DFT results

silicon(IV) oxide in P3<sub>1</sub>21, α-quartz structure, in biaxial tension in (10-10), equal strains in the plane, free along its normal by DFT (r2SCAN) (remark: not checked against measurements) -> ideal-strength-to-biaxial-modulus ratio 0.353